crystal & space group & case & experiment & functional & remark & result \\
\hline
CdZnSn2O6 & R3 & neutral Sn antisite on the Zn site, 40-atom cell, from the pure elements & - & PBEsol & doubtful & E_form 1.1 eV \\
WC-type niobium nitride & - & (11-20) slab, 11.7 Å film & - & r²SCAN+rVV10 & - & specific surface energy 3.5 J/m^2 \\
chromium(III) sulfide & R-3 & - & a = 5.939, c = 16.65 Å (rhombohedral) & LDA & - & lattice parameter along the a axis 5.673 angstrom; c-axis lattice parameter 15.96 angstrom \\
Co6Ni2SiGe3 & Pm & - & - & SCAN & doubtful: it includes the strain energy of another functional's geometry & enthalpy of mixing ΔH_mix from the Pm end members Co3NiGe2 and Co3NiSi2 9.432 meV/atom \\
CsRbMg2Cl6 & P-6m2 & - & - & r2SCAN & doubtful: it includes the strain energy of another functional's geometry & formation enthalpy -2.3 eV/atom \\
MgCd3S4 & P2_1/m & (010) slab, 7.6 Å film & - & HSE06@PBE & - & calculated minimum vertical band gap 1.453 eV \\
Mo2Se2TeS & - & nanosheet & - & PBEsol & doubtful: it includes the strain energy of another functional's geometry & enthalpy of mixing from the two-dimensional end members MoSeTe and MoSeS of the same structure type 26.19 meV/atom \\
Pb3S2Se & C2/m & (100) slab, 6.4 Å film & - & PBE & - & specific surface energy 0.5 J/m^2 \\